Computed values

formula & space group & system & functional & result & lab value \\
\hline
Te & Pm-3m & - & SevenNet-l3i5 (machine-learned potential) & Hill shear modulus 7.10 GPa; polycrystalline Young's modulus (Hill) 20.28 GPa; elastic stiffness c11 73.74 GPa; elastic stiffness c12 32.81 GPa; elastic stiffness c44 2.83 GPa; Hill-averaged Poisson ratio 0.427 & Te (A8, P3121): shear modulus = 16.7 GPa; Te (hexagonal, P3121): Young's modulus = 41.16 GPa, Poisson's ratio = 0.33 \\
PbSi3C2Ge2 & P3m1 & - & rev-vdW-DF2 & density ρ 5.759 g/cm3; mean nearest-neighbour (NN) spacing 2.164 Å; a 3.192 Å; c 15.06 Å; mean radius of the first coordination shell around the lead site 2.452 Å & - \\
WVS2Se2 & P-6m2 & - & RPBE & magnetic moment per atom 0.14 μB per atom & - \\
VFeC & P3m1 & +0.8% [0001] uniaxial strain & PW91 & magnetic moment per atom 0.41 μB per atom & - \\